First-principles data

trigonal Cu1 Sc1 Te2 (P3m1, #156), uniaxial [11$\bar{2}$0] strain of -2% / PET-OMat-S+D3(BJ) (machine-learned potential) (remark: without LO-TO splitting) / highest-frequency Γ mode without LO–TO splitting 239 1/cm
gamma-Si3N4 (Fd-3m), -1% biaxial strain in the (001) plane / GGA-PBEsol / computed minimum vertical band gap 3.137 eV; vs experimental value: unstrained Si3N4 (γ, spinel, Fd-3m): band gap = 5.05 eV (direct)
tetragonal O4 Ti1 V1 (I$\bar{4}$m2, #119) / CHGNet 0.3.0 (machine-learned potential) / volume per atom 11.6 Å³/atom
2H-tin disulfide (P$\bar{3}$m1, #164) / r2SCAN+rVV10 / volume per atom 22.9 Å³/atom
tetragonal Hf1 Mg2 O6 Sn1 (P4/mmm, #123) / GGA-PBEsol / E$_{f}$ -2.16 eV atom⁻¹
orthorhombic Al1 As2 Ga2 P1 (Imm2, #44), uniaxial [001] strain of -1.2% / GGA-PBE / volume per atom 22.6 Å³/atom
orthorhombic Ba4 Ge1 In2 Mg2 Si3 (Fmm2, #42), uniaxial [001] strain of +1% / GGA-PBE / mean density of states in a window of roughly ±0.4 eV centred on E$_{F}$ 0.476 states/eV per atom
In2GaAlSe6 (P-6m2) / GGA-PBE (remark: without LO-TO splitting) / highest-frequency Γ mode without LO–TO splitting 328 1/cm
GaSc2BN4 (Pmm2) / rev-vdW-DF2 / E$_{f}$ -0.49 eV atom⁻¹
InGaAlP3 (Imm2), +3% biaxial strain in the (001) plane, other dimensions held / LDA / directional harmonic mean hole mass ⟨1/m$_{h}$*⟩⁻¹ 0.171 m_0
HfZrGe2O8 (P422), +1.2% biaxial strain in the (001) plane / GGA-PBE / computed bandgap energy 3.63 eV
orthorhombic ordered AlP$_{0.75}$As$_{0.25}$ (Amm2, #38) / PBE+D3(BJ) / softest optical mode frequency at q = 0 (negative if unstable) 84.39 1/cm